Calculated properties

NaGaSiO₄ in I4̄ | PBEsol | effective mass of electrons 0.46 m0
K2Be2PAs in P-6m2 | rSCAN | effective mass of electrons 0.45 m0
GeSnO₃ in R3̄c | LDA | effective mass of electrons 1.05 m0
CsNa₂P in R3m | r²SCAN | effective mass of electrons 0.15 m0
InSb3STe3Se2 in Cm | r2SCAN+D3(BJ) | effective mass of electrons 0.22 m0
CaMgZn₂Bi₂N₆ in P1 | r²SCAN (remark: doubtful: the gap is so narrow that the bands may be inverted) | effective mass of electrons 0.09 m0
gallium orthovanadate in I4̄ | TASK | effective mass of electrons 2.91 m0
LaAuS2 in P21/m | PBEsol (remark: doubtful) | effective mass of electrons 0.96 m0
AuGaSnS₄ in I4̄ | mBEEF | effective mass of electrons 0.21 m0
Ga₂B₂As₃Sb in R3m | r²SCAN (remark: doubtful: the gap is so narrow that the bands may be inverted) | effective mass of electrons 0.12 m0
Mg3AsBr3 in Pm | r2SCAN+D3(BJ) | effective mass of electrons 0.28 m0
ordered Ca₂SnTe₁.₅Se₁.₅ in C2/m | r²SCAN (remark: doubtful) | effective mass of electrons 0.30 m0
InAl₅P₆ in P3m1 | r²SCAN | effective mass of electrons 0.40 m0
SnC₇ in P4̄3m | r²SCAN | effective mass of electrons 0.46 m0
AlB5Sb5As in Pm | r²SCAN | effective mass of electrons 0.32 m0
Cs₂RbTlF₄ in P2/m | HSE12s | effective mass of electrons 0.61 m0
Al₂SnS in I4̄2d | mTASK | effective mass of electrons 0.31 m0
stannite-type Ag₂ZnGeS₄ | SG4 | effective mass of electrons 0.12 m0
Cd₆SeTe₅ in R3 | vdW-DF3-opt2 | effective mass of electrons 0.05 m0
scandium orthoniobate in C2/m | PBEsol | effective mass of electrons 0.99 m0
ordered Cs₀.₅Rb₀.₅LiS in P4mm | r²SCAN (remark: doubtful) | effective mass of electrons 0.36 m0
NbRhPb in F4̄3m | WC | effective mass of electrons 0.20 m0
ordered MgHf₀.₅Zr₀.₅N₂ in P2/m | MS1 (remark: doubtful) | effective mass of electrons 0.36 m0
Ga₂B₂P₃Sb in R3m | r²SCAN | effective mass of electrons 0.22 m0
LiIrO₂ in P3̄m1 | r²SCAN | effective mass of electrons 0.77 m0
KBa2TlI6 in R3 | r²SCAN | effective mass of electrons 1.26 m0
ordered Cs₀.₅Rb₀.₂₅K₀.₂₅I in Cmmm | r²SCAN | effective mass of electrons 0.36 m0
Cs₂AuCl in R3m | SCAN+rVV10 | effective mass of electrons 0.44 m0
LaLuCu2O2Te2 in P4mm | r²SCAN | effective mass of electrons 1.30 m0
Cd₆SSe₄Te in P3m1 | mTASK | effective mass of electrons 0.16 m0
Cs6OTe2 in Fm-3m | TASK | effective mass of electrons 0.43 m0
ordered NaBeAs₀.₇₅P₀.₂₅ in Imm2 | HSE06 (remark: doubtful) | effective mass of electrons 0.53 m0